Calculated properties

When an I atom (bonded to Hf of the surface; accepting an H bond from O) of reacted HI (split into I (on Hf) and H (on O)) on hydroxylated monoclinic HfO2(-111), with 2.3 terminal OH and 2.3 bridging OH per nm² (coverage 0.76 per nm²) is calculated with HSE06 ΔSCF on r²SCAN+rVV10 geometries (remark: not checked against measurements; other products may be lower), the I 3d5/2 core-level shift with respect to H-bound I in gaseous HI is -3.91 eV.
We ran r²SCAN ΔSCF on r²SCAN+rVV10 geometries on an I atom (bonded to Hf, and to 3 Ru of the surface; one of 2 alike) of intact adsorbed HfI4 on Ru(0001)-(2×2) with 0.25 ML of O in hcp sites (coverage 0.99 per nm²) (remark: not checked against measurements; partly dissociated, with a bond stretched by over 18%; a bond of the surface opens) and found that its I 3d5/2 binding energy shift relative to I bonded to Hf in gas-phase HfI$_4$ (work function of the adsorbate-free surface added) is -1.08 eV, its I 3d5/2 XPS shift due to initial-state effects, relative to Hf-bound I in HfI$_4$ vapor, after adding the work function of the surface without adsorbate is 1.48 eV and its final-state contribution to the I 3d5/2 core-level shift relative to I bonded to Hf in gas-phase HfI$_4$, with the work function of the adsorbate-free surface added is -2.56 eV.
When an I atom (in H2ISi; bonded to Si; accepting an H bond from O) of the adsorbed product of the step O-H* + SiH2I2 → O-SiH2I* + HI on amorphous SiO2 with 4.1 OH per nm² (coverage 0.69 per nm²) is calculated with PBEsol ΔSCF on r²SCAN+rVV10 geometries (remark: not checked against measurements; one small patch, and a learned potential made the glass; the surface is metastable, as it has a lower form; the product may have lower forms), the I 3d5/2 core-level shift with respect to Si-bound I in gaseous SiH$_2$I$_2$ is -0.33 eV.
When an I atom (no bond to the surface; accepting 3 H bonds from O) of reacted HI (split into I (with no bond to the surface) and H (on O)) on hydroxylated α-Al$_2$O$_3$(0001) (15.3 bridging OH/nm²) (coverage 0.73 per nm²) is calculated with r²SCAN ΔSCF on r²SCAN+rVV10 geometries (remark: not checked against measurements; other products may be lower), the I 3d5/2 core-level shift with respect to H-bound I in gaseous HI is -4.91 eV, the ΔBE_initial(I 3d5/2) vs. I bonded to H in HI(g) is -3.21 eV and the final-state effect on the I 3d5/2 core-electron binding energy shift from I bonded to H in gaseous HI is -1.70 eV.
When an I atom (bonded to 3 W of the surface) of reacted EtI (split into C2H5 (on W) and I (on W)) on pristine W(110) (coverage 0.88 per nm²) is calculated with RPBE ΔSCF on r²SCAN+rVV10 geometries (remark: not checked against measurements; other products may be lower), the core-level I 3d5/2 binding-energy shift (relative to I bonded to C in gaseous EtI, after adding the adsorbate-free surface's work function) is -1.39 eV.
When an I atom (bonded to Hf, and to Si of the surface; one of 2 alike) of intact adsorbed HfI4 on bare Si(100) in the p(2×2) buckled-dimer reconstruction (coverage 0.85 per nm²) is calculated with PBEsol ΔSCF on r²SCAN+rVV10 geometries (remark: not checked against measurements), the I 3d5/2 core-level shift with respect to Hf-bound I in gaseous HfI$_4$ is -1.11 eV.
When an I atom (bonded to Hf, and to 3 Ir of the surface) of intact adsorbed HfI4 on pristine Ir(111) (coverage 0.98 per nm²) is calculated with RPBE ΔSCF on r²SCAN+rVV10 geometries (remark: not checked against measurements; partly dissociated, with a bond stretched by over 18%; at best metastable, as a reacted form is lower), the I 3d5/2 binding energy shift relative to I bonded to Hf in gas-phase HfI$_4$ (work function of the adsorbate-free surface added) is -0.84 eV.